First-principles data

Formula & Space group & Functional & Remark & Result \\
\hline
hexagonal Sc$_{3}$PdGa$_{3}$Ge$_{2}$ & P-62m & r2SCAN & - & 3d orbital population per Sc atom (occupied states) 1.9; normalized first moment of the occupied Sc 3d projected density of states about E$_{F}$ -2.36 eV; 4d orbital population per Pd atom (occupied states) 9.2; normalized first moment of the occupied Pd 4d projected density of states about E$_{F}$ -4.37 eV; 4s orbital population per Ga atom (occupied states) 1.1; normalized first moment of the occupied Ga 4s projected density of states about E$_{F}$ -7.48 eV \\
IrPdZn5 & P4/mmm & r2SCAN & - & L* value 80; CIELAB a* 1; CIE b* 5; CIELAB chroma C* 5 \\
tetragonal NdScSb & I4/mmm & r2SCAN+rVV10 & - & shortest Sc–Sb distance 3.05 Å; shortest Nd–Sb distance 3.25 Å \\
AgAuBi & F-43m & r2SCAN & - & orbital-resolved DOS at E$_{F}$ for Ag 4d (eV⁻¹ per Ag atom) 0.060; orbital-resolved DOS at E$_{F}$ for Au 5d (eV⁻¹ per Au atom) 0.093; orbital-resolved DOS at E$_{F}$ for Bi 6s (eV⁻¹ per Bi atom) 0.012; orbital-resolved DOS at E$_{F}$ for Bi 6p (eV⁻¹ per Bi atom) 0.62 \\
tetragonal AgCuIn$_{10}$S$_{16}$ & P-4m2 & r2SCAN & - & V/N 22.5 Å^3/atom \\
monoclinic Tl$_{5}$AcSe$_{4}$ & C2/m & r2SCAN+rVV10 & - & calculated direct band gap 1.47 eV; calculated band-gap energy (incl. SOC) 0.65 eV \\
hexagonal ordered W$_{0.5}$Mo$_{0.5}$TeSe & P-6m2 & r2SCAN+rVV10 & - & VB1–VB2 splitting 0.83 eV \\
monoclinic C$_{16}$H$_{6}$F$_{4}$N$_{4}$ & P2$_{1}$/c & r2SCAN+rVV10 & - & calculated direct band gap 2.87 eV \\
orthorhombic Sc$_{3}$Mn$_{4}$Ge$_{4}$ & Immm & r2SCAN & - & C$_{11}$ 163 GPa; C$_{12}$ 65.3 GPa; C$_{13}$ 60.6 GPa; C$_{22}$ 147 GPa; C$_{23}$ 40.9 GPa; C$_{33}$ 184 GPa \\
rhombohedral RaCN$_{2}$ & R-3m & r2SCAN & - & V/N 22.1 Å^3/atom \\
monoclinic C$_{4}$H$_{8}$Cd$_{3}$N$_{6}$O$_{10}$S$_{2}$ & P2$_{1}$/c & r2SCAN+rVV10 & - & energy above hull (E$_{hull}$) 163 meV/atom; cohesion energy 4.32 eV per atom; density 3.11 g/cm³ \\
rhombohedral KPb$_{2}$InBr$_{6}$ & R3 & r2SCAN+rVV10 & - & K-site V$_{zz}$ 0.83 ×10²¹ V/m²; asymmetry parameter η of the K EFG tensor 0.00; absolute value of the nuclear quadrupole coupling constant of potassium 1.21 MHz; position of the highest-frequency peak in the potassium NQR spectrum 0.604 MHz; In-site V$_{zz}$ 0.84 ×10²¹ V/m²; asymmetry parameter η of the In EFG tensor 0.00 \\
trigonal NiPdPuO$_{6}$ & P-31c & r2SCAN+U & - & V/N 11.5 Å^3/atom \\
LiTlZn2Br6 & C2/c & r2SCAN+rVV10 & - & formation energy -1.09 eV per atom \\
orthorhombic ordered SrIn$_{0.75}$Ga$_{0.25}$ & Pmm2 & r2SCAN & - & shortest In–Ga distance 2.98 Å; nearest-neighbour spacing d(In–In) 3.03 Å; shortest Sr–Ga distance 3.42 Å; shortest Sr–In distance 3.43 Å \\
triclinic Mg$_{3}$[BPO$_{4}$(OH)$_{3}$]$_{2}$·6H$_{2}$O & P-1 & HSE06 & - & calculated band-gap energy 7.20 eV \\
tetragonal Sc$_{2}$Pt$_{9}$Au & P4/mmm & r2SCAN & - & bare intraband plasma frequency ħω_p 4.73 eV; smallest eigenvalue of the unscreened plasma frequency tensor 3.51 eV; solar absorptance at zero transmittance 35 %; luminous transmittance of a 10 nm thick film 12 %; spectral width of the hyperbolic regime 0.00 eV; average interband contribution to Im(ε) in the 800–2500 nm range 45 \\
rambergite (MnS) & - & r2SCAN & - & conduction-band density-of-states effective mass 3.2 m0; N$_{c}$ at 300 K 1.4e+20 cm^-3; spacing of the two lowest conduction bands in the spin channel of the CBM 0.00 eV; hole effective mass m$_{h}$* 3.9 m0; density-of-states mass m$_{d}$* for holes 6.6 m0; effective density of states at the valence band edge at 300 K 4.3e+20 cm^-3 \\
hexagonal YZr$_{5}$Al$_{3}$ & P6$_{3}$/mcm & r2SCAN & metallic, and in good metals electrons carry most of the heat & K/G 1.70; speed of longitudinal sound waves 5.63 km/s; sound velocity v$_{T}$ (shear mode) 3.24 km/s; mean sound velocity v$_{m}$ 3.59 km/s; Debye temperature 386 K; minimum lattice thermal conductivity 0.88 W/m·K \\
Ti8Al3 & C2/m & r2SCAN & - & V/N 16.7 Å^3/atom \\
KBC9N3F5 & P21/c & r2SCAN & - & K-site V$_{zz}$ 0.89 ×10²¹ V/m²; asymmetry parameter η of the K EFG tensor 0.22; absolute value of the nuclear quadrupole coupling constant of potassium 1.30 MHz; position of the highest-frequency peak in the potassium NQR spectrum 0.655 MHz; B-site V$_{zz}$ -0.62 ×10²¹ V/m²; asymmetry parameter η of the B EFG tensor 0.07 \\
rhombohedral Ca$_{4}$PdPt$_{2}$ & R-3m & r2SCAN & - & incompressibility 57 GPa \\
La2Zn5Al3 & P-4m2 & r2SCAN & - & Drude plasma energy ħΩ_p 4.29 eV; v$_{F}$,rms 5.87 ×10⁵ m/s; ρλ 16.5 ×10⁻¹⁶ Ω m²; plasma frequency along the direction where it is lowest 3.91 eV; ħω_p (max) 4.47 eV; ρλ product along the best axis 15.2 ×10⁻¹⁶ Ω m² \\
Cs2Sn2SeS2 & C2/m & r2SCAN+rVV10 & - & formation energy -0.94 eV per atom \\
tetragonal YbMnIrGe$_{2}$ & I-4m2 & r2SCAN & - & size of the spin moment per manganese atom with spin-orbit interaction included 3.43 μ_B; net spin magnetic moment including spin–orbit interaction 0.07 μB per formula unit \\
orthorhombic GdRhO$_{3}$ & Pnma & r2SCAN & - & antiferromagnetic transition temperature 2.6 K; MFA critical temperature T$_{c}$ 3.8 K; Weiss temperature -3.5 K; width of the magnon spectrum 0.31 meV; maximum magnon velocity v$_{max}$ 0.12 km/s; slowest magnon speed 0.08 km/s \\
monoclinic Nb$_{2}$Rh$_{2}$Pd & C2/m & r2SCAN & - & formation energy -0.40 eV per atom \\
triclinic Cr$_{2}$WF$_{8}$ & P-1 & r2SCAN+U & - & 3d orbital population per Cr atom (occupied states) 4.3; centre of gravity of the occupied Cr 3d states with respect to the top of the valence band -1.53 eV; 5d orbital population per W atom (occupied states) 3.3; centre of gravity of the occupied W 5d states with respect to the top of the valence band -5.03 eV; 2p orbital population per F atom (occupied states) 5.6; centre of gravity of the occupied F 2p states with respect to the top of the valence band -6.07 eV \\
Sc2NiPd & P4/mmm & r2SCAN & - & shortest Sc–Ni distance 2.80 Å; shortest Sc–Pd distance 2.80 Å \\
tetragonal CaMg$_{6}$VO$_{8}$ & P4/mmm & r2SCAN+U & - & energy separation to the next valence band of the same spin 0.15 eV \\
monoclinic PuZrF$_{7}$ & P2$_{1}$ & r2SCAN+U & - & magnetization 0.38 T \\
orthorhombic DyPdGa & Pnma & r2SCAN & 4f levels left out & calculated band-gap energy 0.00 eV \\